First-principles data

Crystal  System  Theory  Remark  Result
amorphous Si3N4 surface with 4.3 NH2 nm⁻² and 4.3 NH nm⁻²  RuO4 adsorbed on a full inhibitor layer of trichloro(propyl)silane (bound by Si(nPr)Cl3 + H* → SiC3H7Cl2* + HCl; 2.6 per nm²), 1.16 nm² cell  transition-state theory on optB88-vdW//r2SCAN+rVV10  not checked against measurements; one patch of a glass that a learned potential made; the slab has a lower form; with estimated vibrations  Arrhenius activation energy of molecular desorption at 250 °C 0.42 eV; 150 °C rate constant for desorption as the intact molecule, as log10(k/s⁻¹) 10.4; 250 °C rate constant for desorption as the intact molecule, as log10(k/s⁻¹) 11.4; 350 °C rate constant for desorption as the intact molecule, as log10(k/s⁻¹) 12.0
amorphous HfO2 with 6.7 OH/nm²  MoO2Cl2 adsorbed on a full inhibitor layer of acetic acid (bound by AcOH + OH* → C2H3O2* + H2O; 6.7 per nm²), 1.19 nm² cell  transition-state theory on optB88-vdW//r2SCAN+rVV10  not checked against measurements; one patch of a glass that a learned potential made; with estimated vibrations  Arrhenius activation energy of molecular desorption at 400 °C 1.02 eV; 250 °C rate constant for desorption as the intact molecule, as log10(k/s⁻¹) 8.0; 400 °C rate constant for desorption as the intact molecule, as log10(k/s⁻¹) 10.3; 550 °C rate constant for desorption as the intact molecule, as log10(k/s⁻¹) 11.6
amorphous Al2O3 with 7.2 OH per nm²  WF6 adsorbed on a full inhibitor layer of bis(dimethylamino)dimethylsilane (bound by SiMe2(NMe2)2 + H* → SiC4H12N* + C2H7N; 1.8 per nm²), less one molecule per cell,, 1.11 nm² cell  transition-state theory on r2SCAN+rVV10  not checked against measurements; one patch of a glass that a learned potential made; the slab has a lower form; with estimated vibrations  Arrhenius activation energy of molecular desorption at 400 °C 1.03 eV; log10 of the desorption prefactor of the molecularly adsorbed species in s⁻¹ at 400 °C 17.7; 250 °C rate constant for desorption as the intact molecule, as log10(k/s⁻¹) 7.7; 400 °C rate constant for desorption as the intact molecule, as log10(k/s⁻¹) 10.0; 550 °C rate constant for desorption as the intact molecule, as log10(k/s⁻¹) 11.4
SiOCH model surface of methylated a-SiO2 (2.8 Si-CH3/nm², 1.4 OH/nm²)  RuO4 adsorbed on a full inhibitor layer of butyltrihydroxysilane (bound by Si(nBu)(OH)3 → SiC4H11O3* + H*; 2.8 per nm²), 1.45 nm² cell  transition-state theory on ωB97M-V//r2SCAN+rVV10  not checked against measurements; one patch of a glass that a learned potential made; the slab may have a lower form; with estimated vibrations  Arrhenius activation energy of molecular desorption at 250 °C 0.39 eV; 150 °C rate constant for desorption as the intact molecule, as log10(k/s⁻¹) 10.7; 250 °C rate constant for desorption as the intact molecule, as log10(k/s⁻¹) 11.6; 350 °C rate constant for desorption as the intact molecule, as log10(k/s⁻¹) 12.2